Computed values

[Ge(C₆H₅O)(OH)₃(H₂O)] in aqueous solution, trigonal bipyramidal, singlet, ligand bound by 1 phenolic O; ligand, in any protonation state: phenolate; ωB97M-V/SMD//B3LYP-D4 with no outer waters; HOMO energy -8.501 eV; LUMO energy (may be a diffuse state) 0.572 eV; continuum solvation energy -85.4 kJ/mol; dipole moment 5.06 D
[Fe(CH₂N₅)₂(H₂O)₄] in aqueous solution, octahedral, quintet, ligand bound by 2 ring N; ligand, in any protonation state: 5-aminotetrazolate; ωB97M-V/SMD//B3LYP-D4 with no outer waters; HOMO energy -8.544 eV; LUMO energy (may be a diffuse state) 0.670 eV; continuum solvation energy -182.7 kJ/mol; dipole moment 9.32 D
aqueous species Zn(C₆H₁₈N₄)(H₂O)₂²⁺, distorted octahedral, singlet, ligand bound by 4 amine N; ligand, in any protonation state: triethylenetetramine; ωB97M-V/SMD//B3LYP-D4 with no outer waters; HOMO energy -9.505 eV; LUMO energy (may be a diffuse state) 0.502 eV; continuum solvation energy -767.7 kJ/mol; dipole moment (about the center of mass) 5.07 D
WF(OH)₅²⁻ ion in water solution, octahedral coordination, spin triplet; ωB97M-V/SMD//B3LYP-D4 with no outer waters; HOMO energy -6.270 eV; LUMO energy (may be a diffuse state) 0.940 eV; continuum solvation energy -919.7 kJ/mol; dipole moment (about the center of mass) 4.69 D
[Au(C₂HO₄)(H₂O)] in aqueous solution, linear, singlet, ligand bound by 1 carboxyl O, protonated at carboxyl O; ligand, in any protonation state: oxalate; ωB97M-V/SMD//B3LYP-D4 with no outer waters; HOMO energy -9.931 eV; LUMO energy (may be a diffuse state) 0.575 eV; continuum solvation energy -123.0 kJ/mol; dipole moment 15.89 D
aqueous [Ba(C2O4)(H2O)8], tricapped trigonal prismatic, singlet, ligand bound by 1 carboxyl O; ligand, in any protonation state: oxalate; ωB97M-V/SMD//B3LYP-D4 with no outer waters; HOMO energy -9.235 eV; LUMO energy (may be a diffuse state) 0.310 eV; continuum solvation energy -394.7 kJ/mol; dipole moment 35.82 D
[VOF(OH)₂(H₂O)]⁻(aq), distorted trigonal bipyramidal, doublet; ωB97M-V/SMD//B3LYP-D4 with no outer waters; HOMO energy -9.000 eV; LUMO energy (may be a diffuse state) 0.812 eV; continuum solvation energy -319.5 kJ/mol; dipole moment (about the center of mass) 6.68 D